Computed values

C$_{4}$H$_{5}$N$_{3}$ [No. 15]
functional: r2SCAN+rVV10
energy above the hull (EAH): 179 meV/atom
E$_{coh}$ per atom: 4.78 eV/atom
D$_{calc}$: 1.50 g/cc

MnNi4Pt [F-43m]
functional: r²SCAN
μ_0M_s: 1.09 T
Fermi-level spin polarization: -71 %

ScYLaTe$_{3}$ [No. 11]
functional: r2SCAN+rVV10
average Bader volume of La: 24.5 Å3
average Bader volume of Y: 17.4 Å3
average Bader volume of Sc: 16.2 Å3
average Bader volume of Te: 41.7 Å3

Sc$_{2}$MnRb$_{2}$Te$_{6}$ [No. 12]
functional: r2SCAN+rVV10
E$_{form}$: -1.1 eV/atom

Sc4GeTe4 [C2/m]
functional: r2SCAN+rVV10
calculated electronic band gap: 0.0 eV

VIn$_{3}$Cl$_{6}$ [No. 14]
functional: r2SCAN+U+rVV10
μ_0M_s: 0.088 T

La6Bi3As2Te [C2/m]
functional: r2SCAN+rVV10
bismuth 6p band centre (filled states only, Fermi level at zero): -1.98 eV
4s orbital population per As atom (occupied states): 1.5
arsenic 4s band centre (filled states only, Fermi level at zero): -10.35 eV
4p orbital population per As atom (occupied states): 3.8
arsenic 4p band centre (filled states only, Fermi level at zero): -2.43 eV
5s orbital population per Te atom (occupied states): 1.6

BeCaAsH [No. 166]
functional: r²SCAN
m$_{e}$* (∥ ab): 0.39 m_e
c-axis electron effective mass: 0.68 m_e

Zn2(TeO3)Br2 [Pccn]
functional: r2SCAN+rVV10
average Bader volume of Zn: 11.1 Å3
average Bader volume of Te: 19.8 Å3
average Bader volume of Br: 37.4 Å3
average Bader volume of O: 14.1 Å3

C$_{12}$H$_{12}$BN$_{8}$O$_{4}$PbRe [No. 2]
functional: r2SCAN+rVV10
V$_{zz}$(B): -0.153 ×10²¹ V/m²
boron electric field gradient (EFG) asymmetry parameter: 0.58
magnitude of the B quadrupole coupling constant: 0.150 MHz
highest pure quadrupole resonance frequency of boron: 0.079 MHz

Gd2RhGa4Ge2 [I4/mmm]
functional: r²SCAN
Ge 4p PDOS at E$_{F}$ (states/eV/Ge atom): 0.28

InZn$_{2}$NaCl$_{6}$ [No. 15]
functional: r2SCAN+rVV10
magnitude of the Zn quadrupole coupling constant: 9.85 MHz
highest pure quadrupole resonance frequency of zinc: 2.65 MHz
V$_{zz}$(In): 3.02 ×10²¹ V/m²
indium electric field gradient (EFG) asymmetry parameter: 0.79
magnitude of the In quadrupole coupling constant: 56.3 MHz
highest pure quadrupole resonance frequency of indium: 8.89 MHz

ZnIr$_{3}$Fe$_{2}$ [No. 123]
functional: r²SCAN
shortest Fe–Ir distance: 2.57 Å
shortest Ir–Zn distance: 2.63 Å

AuK$_{4}$Rb$_{2}$O [No. 1]
functional: r²SCAN
4p orbital population per Rb atom (occupied states): 6.0
rubidium 4p band centre (filled states only, Fermi level at zero): -13.10 eV
3p orbital population per K atom (occupied states): 5.9
potassium 3p band centre (filled states only, Fermi level at zero): -15.72 eV
5d orbital population per Au atom (occupied states): 9.9
gold 5d band centre (filled states only, Fermi level at zero): -4.05 eV

Nb$_{2}$ScSi$_{2}$ [No. 127]
functional: r²SCAN
worst-axis ρ$_{0λ}$: 61.5 ×10⁻¹⁶ Ω m²

Sc$_{8}$C$_{3}$S$_{4}$F [No. 166]
functional: r²SCAN
ratio of absorption cross-section to particle volume for a small sphere suspended in water at wavelengths of 400 to 700 nm: 13 μm²/μm³
ratio of absorption cross-section to particle volume for a small sphere suspended in water at wavelengths of 700 to 1350 nm: 15 μm²/μm³

Fe [No. 227]
functional: r²SCAN
unscreened Drude plasma frequency ħω_p: 5.29 eV
energy of the lowest-lying plasmon: 9.18 eV
Q$_{LSP}$ (−ε′/ε″) at 633 nm: 0.29
solar energy absorption of an opaque layer: 39 %
light transmittance τ$_{v}$ of a 10 nm layer: 25 %
average interband ε₂ between 800 and 2500 nm: 29
experiment: Fe (Im-3m): plasma energy = 4.1 eV

NH$_{4}$Li(NH$_{3}$)$_{4}$PNH$_{2}$S$_{3}$·NH$_{3}$ [No. 2]
functional: r2SCAN+rVV10 shifted to the HSE06 gap
refractive index at 589 nm in a direction 28° from the a axis: 1.71
principal index of refraction at λ = 589 nm with vibration direction 26° from c: 1.80
index of refraction at 589 nm for light polarized almost perpendicular to the ac-plane: 1.81

CuYOTe [No. 129]
functional: r2SCAN with spin–orbit coupling
magnitude of the valence-band spin splitting: 0.00 meV
spin-splitting parameter α of the valence band: 0.00 eV Å
conduction band spin-splitting energy: 0.00 meV
spin-splitting parameter α of the conduction band: 0.00 eV Å

Ra$_{2}$Si$_{5}$N$_{8}$ [No. 31]
functional: r²SCAN
shortest Si–N distance: 1.67 Å
shortest Ra–N distance: 2.76 Å

Rh$_{2}$ErSi$_{2}$ [No. 139]
functional: r²SCAN
density of electronic states at ε$_{F}$: 0.42 per eV per atom

Cu3BS4 [I-42m]
functional: r²SCAN
11 component of the elastic stiffness tensor in Voigt notation: 135 GPa
12 component of the elastic stiffness tensor in Voigt notation: 91.4 GPa
13 component of the elastic stiffness tensor in Voigt notation: 82.9 GPa
33 component of the elastic stiffness tensor in Voigt notation: 148 GPa
44 component of the elastic stiffness tensor in Voigt notation: 48.0 GPa
66 component of the elastic stiffness tensor in Voigt notation: 58.9 GPa

SnPdNd [No. 189]
functional: r²SCAN
worst-axis ρ$_{0λ}$: 45.5 ×10⁻¹⁶ Ω m²

Pd$_{3}$LaSi [No. 99]
functional: r²SCAN
real part of the relative permittivity at 633 nm: -5.4
absorptive part ε$_{2}$ of the complex permittivity for 633 nm light: 15

Co2ZnGa [I4/mmm]
functional: r²SCAN
gallium electric field gradient (EFG) asymmetry parameter: 0.00
magnitude of the Ga quadrupole coupling constant: 3.74 MHz
highest pure quadrupole resonance frequency of gallium: 1.87 MHz

AlRh$_{2}$Sc$_{3}$ [No. 123]
functional: r²SCAN
plasma frequency: 4.25 eV
rms Fermi velocity ⟨v_F²⟩^(1/2): 5.26 ×10⁵ m/s
ρ$_{0λ}$ product: 15.3 ×10⁻¹⁶ Ω m²
smallest intraband plasma frequency: 3.49 eV
max. plasma freq.: 4.59 eV
product of bulk resistivity and mean free path (ρ$_{0λ}$) along the optimal axis: 12.9 ×10⁻¹⁶ Ω m²

Cs$_{2}$PoI$_{4}$ [No. 139]
functional: r2SCAN+rVV10
energy above the hull (EAH): 47 meV/atom
E$_{coh}$ per atom: 2.52 eV/atom
D$_{calc}$: 4.56 g/cc
ΔH$_{f}$ (incl. SOC): -1.123 eV/atom

AlGaAu$_{2}$Y [No. 129]
functional: r²SCAN
11 component of the elastic stiffness tensor in Voigt notation: 157 GPa
12 component of the elastic stiffness tensor in Voigt notation: 73.5 GPa
13 component of the elastic stiffness tensor in Voigt notation: 101 GPa
33 component of the elastic stiffness tensor in Voigt notation: 154 GPa
44 component of the elastic stiffness tensor in Voigt notation: 39.9 GPa
66 component of the elastic stiffness tensor in Voigt notation: 32.5 GPa

ordered YHf$_{0.5}$Zr$_{0.5}$As$_{2}$ [No. 10]
functional: r²SCAN
L* value: 65
redness (a*): -1
colour coordinate b*: -4
chroma (C*$_{ab}$): 5

Zr6BBi2 [P-62m]
functional: r²SCAN
real part of the relative permittivity at 633 nm: 2.9
absorptive part ε$_{2}$ of the complex permittivity for 633 nm light: 21

BiNiRhO6 [P42nm]
functional: HSE
calculated electronic band gap: 1.1 eV

Sr2Ag(PO4)2 [C2/m]
functional: r²SCAN
m$_{e}$*: 3.60 m_e